[r²SCAN] CSi3 (space group P3m1), P atom occupying a C lattice site (P_C) (site 1 of 2), substituted fraction x = 1/8: substitution energy = -0.24 eV
[GGA-PBEsol] hafnium zirconium nickel phosphide (HfZrNiP) (space group P2_1/m), (010) facet, slab thickness = 5.4 Å (remark: doubtful: it includes the strain energy of another functional's geometry): surface energy = 2.31 J/m²